| formula | symmetry | theory | E_form [eV per atom] |
|---|---|---|---|
| Hf2SnSiO8 | P2/m, No. 10 | MACE-MPA-0 (machine-learned potential) | -2.90 |